Compound, Case, Method, Remark, Quadrupole coupling C_Q of ¹⁷O [MHz], Field-gradient asymmetry η
amorphous-phase InGaZnO4, "O atom (bonded to 2 Ga and 2 Zn; 2.63 Å from the defect) at an O vacancy (charge +2; the missing O was bonded to 1 In, 1 Ga and 2 Zn; nearest metals Zn at 1.9 Å, Ga at 2.4 Å, Zn at 2.5 Å, In at 2.6 Å and Ga at 3.4 Å)", DFT-r2SCAN, such values missed their lab check; a learned potential made the glass; includes a lasting rearrangement of the glass, 4.06, 0.57